Calculated properties

Formula & Functional & Remark & log10(k_rev/s⁻¹) at 300 °C, per site at unit coverages \\
\hline
reaction MoCp2* → Mo(cyclo[CCHCHCHCH])(Cp)* + H* on Mo(111) & harmonic transition-state theory on rev-vdW-DF2 & this method missed its lab check on barriers; an adsorbate's ring lies on the surface, and has nearly left its metal & 4.2 \\